Compound & Space group & Case & Method & Result \\
\hline
K2LiAg3V2O8 & P-4 & -1% biaxial strain in the (001) plane & mBJ & calculated energy gap 2.38 eV \\
Ba2Mg6Si2Sn & No. 8 & - & BLYP & N(E) within ~0.4 eV of E_F 0.372 states/eV per atom \\